LDA predicts that ordered Cd0.8Zn0.2S0.2Te0.8 (R3m) (remark: doubtful: it includes the strain energy of another functional's geometry) has a ΔHf of -0.3 eV per atom.

rSCAN gives Sc_Pt in 1T-platinum disulfide (1 in every 9 substituted) (remark: doubtful: it includes the strain energy of another functional's geometry) a substitution energy of -2.9 eV.